DFT results

According to r2SCAN meta-GGA, Li₃Ce₃BeB₂ in P6̄2m has a net magnetization of 0.0 μ_B/atom.
At the r2SCAN meta-GGA level, rhombohedral NaAsF₆ shows a net magnetization of 0.0 μ_B/atom.